Computed values

Crystal, Symmetry, System, Functional, Remark, Result
V2CuAl, P4/mmm, -, r2SCAN, -, DOS within ~0.2 eV of EF 0.811 states/eV per atom; mean Fermi speed 3.352 10⁵ m/s; free-carrier plasma energy averaged over all directions 4.949 eV; unscreened plasma energy in the basal plane 5.627 eV; Drude ħω_p (c-axis component) 3.186 eV; ⟨ρλ⟩ (orientational average) 8.325 10⁻¹⁶ Ω m²
InBN2, P-4m2, +1.5% uniaxial strain parallel to [001], PBEsol, -, calculated Eg (direct) 0.670 eV
ordered Ta0.25Nb0.75CoGe, P-43m, -, PBEsol, doubtful, hole effective mass (harmonic mean over directions) 0.595 m_0
LaAgAlSi2, I4mm, -, r2SCAN+D3(BJ)-ATM, -, calculated Eg 0.00 eV